Simulation summary

At the LDA level, Ni2CoSi6 in No. 71 (remark: doubtful: it includes the strain energy of another functional's geometry) shows a formation energy per atom of -0.54 eV atom⁻¹. According to SevenNet-0 (machine-learned potential), Co9HfTaTi in No. 99 has a formation energy per atom of -0.26 eV atom⁻¹.